Calculated properties

Q: What does HSE give for Ge on Ga's site with added H near the interface of Al2O3 on GaN(0001) (3.5 Å deep in GaN, interface 1, Ga-face (0001) GaN/Al2O3) (remark: one site in one model; a metastable level; this method missed its lab check)?
A: The defect transition level (+1/0) above EV of GaN is 1.57 eV.